Calculated properties

* AuAg (I41/amd, #141), starting space group Fddd: HSE06 computed band-gap energy 0.00 eV
* disilver oxide (R-3m, #166), (0001)-plane biaxial strain: +1.2%: SOGGA11 computed band-gap energy 0.00 eV [experiment: unstrained Ag2O (Pn-3m): band gap 1.4 eV]
* NaCuCdS2 (P3m1, #156), P = 1.5 GPa: HSE06 computed band-gap energy 1.31 eV
* WBO4 (I-4, #82): r²SCAN+rVV10 computed band-gap energy 0.00 eV